Simulation summary

clean Ir(111), surface Ir atom (bonded to 9 Ir, and to Cl of the adsorbate; 0.1 Å above the adsorbate-free surface's top heavy atom; one of 2 alike) beside intact adsorbed WOCl4, coverage 0.98 × 10¹⁴ cm⁻² by r²SCAN on r²SCAN+rVV10 geometries (remark: partly dissociated, with a bond stretched by over 18%; at best metastable, as a reacted form is lower) => net Bader charge of the iridium atom in the ground state 0.09 e, Bader charge on Ir in the core-hole state, including the charge of the hole -0.07 e